Computed values

| Compound | Space group | System | Theory | Computed bandgap [eV] | measured |
|---|---|---|---|---|---|
| NiAs-type MgTe | P63/mmc | - | evGW0@r²SCAN | 1.97 | MgTe (phase not stated): band gap = 3.49 eV |
| hexagonal Ni₂Ge | P6₃/mmc, hexagonal | +1% biaxial strain in the (0001) plane | HSE06 | 0.00 | - |
| hexagonal Fe₃Pt₃Sb₂As | P6̄, hexagonal | on the lattice of Fe3Ni3Sb2As | r²SCAN | 0.00 | - |
| orthorhombic LaBiGa₂O₆ | Imm2, orthorhombic | on the lattice of LaBiAl2O6 | HSE06 | 4.07 | - |